MgPt2ScY [I-4m2, No. 119]; PBEsol; volume: 20.3 Å³ per atom
AsClI2Mg3 [Pm, No. 6]; TM; mean electron mass: 0.28 electron masses
CuRh2Ta [Pmmm, No. 47]; HSE06; theoretical band gap: 0.00 eV
MoVZr2 [R-3m, No. 166]; PBEsol; elastic constant C33: 185.4 GPa; elastic constant C44: 41.02 GPa; largest spin moment on one atom: 1.944 μB; Poisson's ratio (Hill average): 0.376; longitudinal speed of sound in a polycrystal: 4.942 km/s; transverse speed of sound in a polycrystal: 2.206 km/s
Hf3O8Sn [I-42m, No. 121], under biaxial strain of +1.2% in the (001) plane; HSE06; theoretical band gap: 5.37 eV
Ba2LaTaO6 [R-3], -3% biaxial strain in the (0001) plane; r2SCAN+D3(BJ)-ATM (remark: without LO-TO splitting); top optical phonon: 822 cm⁻¹
I6SnSr2 [C2/m, No. 12]; r2SCAN+D3(BJ); energy of formation: -1.73 eV per atom
Al4As4InSb [R3m, No. 160]; HLE17; mean electron mass: 0.10 electron masses